Simulation summary

ordered Ta0.25Nb0.75N [Pmm2], neutral niobium on the tantalum site (Nb_{Ta}), 32-atom supercell, referenced to the pure elements by TPSS (remark: doubtful: it includes the strain energy of another functional's geometry) -> E_form -0.19 eV
scandium gallium nitride Sc2GaN3 [P-3m1], neutral lithium interstitial defect (Li_{i}), biaxially strained by -0.5% in the (0001) plane ({111} in cubic notation), cell of 24 atoms, elemental reference states by MACE-MPA-0+D3(BJ) (machine-learned potential) -> E_form 2.19 eV
ordered Hf0.6Zr0.4N [Immm], neutral nitrogen monovacancy (V_{N}) (site 2 of 3), 30-atom supercell, referenced to the pure elements by PBEsol -> E_form 3.54 eV
Hf4TaS6Te4 [P-3m1], neutral tellurium self-interstitial (Te_{i}), 45-atom supercell, referenced to the pure elements by LDA (remark: doubtful: it includes the strain energy of another functional's geometry) -> E_form 1.81 eV